- C7H7ClO4 [P-1, triclinic]: rVV10 lowest zone-center optical phonon frequency (negative if imaginary) 40.06 cm⁻¹
- TiPtNi2Ge2 [P4mm]: DFT-PBEsol lowest zone-center optical phonon frequency (negative if imaginary) 60.38 cm⁻¹
- Ni2CoGe [P4/mmm, tetragonal]: r2SCAN+rVV10 (remark: doubtful) lowest zone-center optical phonon frequency (negative if imaginary) 164.2 cm⁻¹
- ZrTaCr2C4 [R-3m]: PET-OMat-S (machine-learned potential) lowest zone-center optical phonon frequency (negative if imaginary) 67.02 cm⁻¹
- CaReSb2 [P4/nmm]: PET-OMat-S (machine-learned potential) lowest zone-center optical phonon frequency (negative if imaginary) -70.94 cm⁻¹
- SnMg2SiN4 [I-4, tetragonal], -1.5% (001) biaxial strain: DFT (r2SCAN) lowest zone-center optical phonon frequency (negative if imaginary) 230.7 cm⁻¹, ⟨ε∞⟩ 4.791, polarization-averaged long-wavelength refractive index 2.189, linear birefringence (e-ray index minus o-ray index) 0.085
- Al8Ni4AgCo [P2/m, monoclinic]: MACE-MPA-0 (machine-learned potential) lowest zone-center optical phonon frequency (negative if imaginary) 109.5 cm⁻¹
- Bi2ZrSb [Cmc21, orthorhombic]: MACE-MPA-0 (machine-learned potential) lowest zone-center optical phonon frequency (negative if imaginary) 43.82 cm⁻¹
- IrMgF6 [R-3, rhombohedral]: SevenNet-0 (machine-learned potential) lowest zone-center optical phonon frequency (negative if imaginary) 99.20 cm⁻¹
- MgCaSrH6 [P3m1, trigonal]: N12 lowest zone-center optical phonon frequency (negative if imaginary) -363.1 cm⁻¹, ⟨ε∞⟩ 5.081, polarization-averaged long-wavelength refractive index 2.254, linear birefringence (e-ray index minus o-ray index) 0.044
- ZnPd2NiSc4 [R-3m, rhombohedral]: hybrid DFT (HSE06) lowest zone-center optical phonon frequency (negative if imaginary) 58.35 cm⁻¹
- Mg2InSbO6 [R3]: DFT-PBEsol lowest zone-center optical phonon frequency (negative if imaginary) 164.7 cm⁻¹, ⟨ε∞⟩ 4.056, polarization-averaged long-wavelength refractive index 2.014, linear birefringence (e-ray index minus o-ray index) -0.005